{"compound": "α-cristobalite SiO2(101) surface with 4.9 Si-H groups per nm²", "system": "reaction aniline → NHPh* + H* (by N-H scission, opening one of the surface's Si-O bonds), 1.63 nm² supercell, gas pressure 10 Pa", "method": "transition-state theory on optB88-vdW//r2SCAN+rVV10", "remark": "r2SCAN+rVV10 missed its lab check on sticking probabilities; with estimated vibrations", "log k (base 10, k in s⁻¹) for the surface reaction from the adsorbed state at 250 °C": -6.4}
{"compound": "clean W(110)", "system": "reaction Si2Cl6 → Si2Cl5* + Cl* at a full inhibitor layer of (dimethylamino)trimethylsilane (bound by SiMe3(NMe2) → SiC5H14N* + ½ H2; 2.0 per nm²), 1.48 nm² supercell, gas pressure 10 Pa", "method": "transition-state theory on optB88-vdW//r2SCAN+rVV10", "remark": "not checked against measurements; from a constrained structure, not a true saddle; the inhibitors move aside, over an unknown barrier; the rate leaves out the wait in a deeper state, so may be far too fast; the top may be a constrained point on the way into the layer; with estimated vibrations", "log k (base 10, k in s⁻¹) for the surface reaction from the adsorbed state at 400 °C": 1.1}
{"compound": "a-Al2O3 with an OH site density of 7.2 sites/nm²", "system": "reaction O-H* + MoCl5 → O-MoCl4* + HCl at a full inhibitor layer of butanoic acid (bound by nPrCOOH + OH* → C4H7O2* + H2O; 4.5 per nm²), 1.11 nm² supercell, gas pressure 10 Pa", "method": "transition-state theory on optB88-vdW//r2SCAN+rVV10", "remark": "not checked against measurements; from a constrained structure, not a true saddle; one patch of a glass that a learned potential made; the slab has a lower form; with estimated vibrations", "log k (base 10, k in s⁻¹) for the surface reaction from the adsorbed state at 400 °C": -18.9}
{"compound": "amorphous Si3N4 with 4.3×10¹⁴ cm⁻² NH2 and 4.3×10¹⁴ cm⁻² NH", "system": "reaction Mo(CO)6 → MoC6O6(NH2)* (in which the surface's Si-N bond parts, with what it took from the surface in brackets) at a full inhibitor layer of acetic acid (bound by AcOH + NH2* → C2H3O2* + NH3; 4.3 per nm²), less one molecule per cell,, 1.16 nm² supercell, gas pressure 10 Pa", "method": "transition-state theory on optB88-vdW//r2SCAN+rVV10", "remark": "not checked against measurements; its edge-sharing tetrahedra may be unusually reactive; one patch of a glass that a learned potential made; the slab has a lower form; with estimated vibrations", "log k (base 10, k in s⁻¹) for the surface reaction from the adsorbed state at 250 °C": -3.6}
{"compound": "a-HfO2 with an OH site density of 6.7 sites/nm²", "system": "reaction Hf(NMe2)4 → HfC8H24N4(H)* (in which the surface's O-H bond parts, with what it took from the surface in brackets; Hf(NMe2)4 = tetrakis(dimethylamido)hafnium) at a full inhibitor layer of 3-hexyne (bound by hexyne + H* → C6H11*; 2.5 per nm²), 1.19 nm² supercell, gas pressure 10 Pa", "method": "transition-state theory on ωB97M-V//r2SCAN+rVV10", "remark": "not checked against measurements; one patch of a glass that a learned potential made; with estimated vibrations", "log k (base 10, k in s⁻¹) for the surface reaction from the adsorbed state at 250 °C": 1.3}
{"compound": "bare Ru(0001)", "system": "reaction [C6H17N2Si]* + Ti(NMe2)4 → NMe2* + [C6H17N2Si]Ti(NMe2)3* (Ti(NMe2)4 = tetrakis(dimethylamido)titanium) at a full inhibitor layer of bis(dimethylamino)dimethylsilane (bound by SiMe2(NMe2)2 → SiC6H17N2* + ½ H2; 1.9 per nm²), 1.57 nm² cell, gas at 10 Pa", "method": "transition-state theory on optB88-vdW//r2SCAN+rVV10", "remark": "not checked against measurements; from a constrained structure, not a true saddle; with estimated vibrations", "log k (base 10, k in s⁻¹) for the surface reaction from the adsorbed state at 250 °C": -21.4}